the aqueous equilibrium [Ce(C2H6O7P2)(OH)(H2O)5]⁺ ⇌ [Ce(C2H5O7P2)(OH)(H2O)4] + H2O + H⁺ (ligand, in any protonation state: 1-hydroxyethane-1,1-diphosphonate) was studied in ωB97M-V/C-PCM//B3LYP-D4 with no outer waters and a literature proton hydration energy (remark: the same calculation in ωB97M-V/SMD missed its lab check), where its pKa value at 25 °C equals -2.3.
the dissociation of aqueous [Sn(C6H4O2)(H2O)2] into [Sn(C6H4O2)(OH)]⁻, H⁺ and H2O (ligand, in any protonation state: catecholate) was studied in ωB97M-V/SMD//B3LYP-D4 with 12 explicit outer waters plus a DLPNO-CCSD(T) correction found without them (remark: the same calculation in ωB97M-V/SMD missed its lab check; the method's mean absolute error on like measurements is 1.9 log units), where its pKa value at 25 °C equals 6.1.
the reaction [Mg(C3H3O4)(H2O)4]⁺(aq) ⇌ [Mg(C3H2O4)(H2O)4](aq) + H⁺(aq) (ligand, in any protonation state: malonate) was studied in ωB97M-V/SMD//B3LYP-D4 with no outer waters and a literature proton hydration energy (remark: this method missed its lab check; the method's mean absolute error on like measurements is 4.1 log units), where its pKa value at 25 °C equals 0.7 and its ΔrG° at 25 °C equals 3.7 kJ/mol.
Within r2SCAN-D4/SMD//B3LYP-D4 with no outer waters and a literature proton hydration energy, the protolytic equilibrium [As(C2H3O2)(OH)2] ⇌ [AsO(C2H3O2)(OH)]⁻ + H⁺ in aqueous medium (ligand, in any protonation state: acetate) (remark: the same calculation in ωB97M-V/SMD missed its lab check; the method's mean absolute error on like measurements is 4.0 log units) is found to have a pKa value at 25 °C of 10.5.